DFT results

When orthorhombic Ta2CuRuNi2Ga2 (space group C222, No. 21) is calculated with HSE06, the E_f is -0.33 eV per atom.
When tetragonal ScPd2Si2 (space group I4/mmm, No. 139) is calculated with PBEsol, the E_f is -0.89 eV per atom.